DFT results

FrAm₂Ta₃O₁₀ (space group P4/mmm, tetragonal) was studied in r2SCAN, where its magnetic moment per atom equals 0.00 μB/atom.

CsCl-type LaHg (space group Pm3̄m, cubic) was studied in r2SCAN, where its magnetic moment per atom equals 0.19 μB/atom.

RaY₂Mn₂O₇ (space group I4/mmm, tetragonal) was studied in r2SCAN+U, where its magnetic moment per atom equals 0.67 μB/atom.

Mn₂CoRu (space group P4/mmm, tetragonal) was studied in r2SCAN, where its magnetic moment per atom equals 1.82 μB/atom.

Within r2SCAN+U+rVV10, Mn₃F₈·12H₂O (space group P1̄, triclinic) is found to have a magnetic moment per atom of 0.28 μB/atom.

MgV4Sb2(PO4)6 (space group C2) was studied in r2SCAN+U, where its magnetic moment per atom equals 0.00 μB/atom.

Within r2SCAN+rVV10, Rb2NpCl4F2 (space group C2/m) is found to have a magnetic moment per atom of 0.33 μB/atom.

Li₃LaNp₂S₆ (space group C2/m, monoclinic) was studied in r2SCAN, where its magnetic moment per atom equals 0.00 μB/atom.

ScNb2Co9 (space group R-3m) was studied in r2SCAN, where its magnetic moment per atom equals 1.19 μB/atom.

La₃Mn₂N₆ (space group I4/mmm, tetragonal) was studied in r2SCAN, where its magnetic moment per atom equals 0.00 μB/atom.

Within r2SCAN, double perovskite Ba₂LaIrO₆ (space group R3̄, rhombohedral) is found to have a magnetic moment per atom of 0.20 μB/atom.

Within r2SCAN, RhPtGa (space group Pnma, orthorhombic) is found to have a magnetic moment per atom of 0.11 μB/atom.

Within r2SCAN+U, Ba₃ZnPu₂O₉ (space group P3̄m1, trigonal) is found to have a magnetic moment per atom of 0.00 μB/atom.

Within r2SCAN, Fr2LaF6 (space group P-62m) is found to have a magnetic moment per atom of 0.11 μB/atom.

La₁₂Co₆In (space group Im3̄, cubic) was studied in r2SCAN, where its magnetic moment per atom equals 0.04 μB/atom.

Within r2SCAN+U, CuMn₃Fe₈O₁₆ (space group R3m, rhombohedral) is found to have a magnetic moment per atom of 0.86 μB/atom.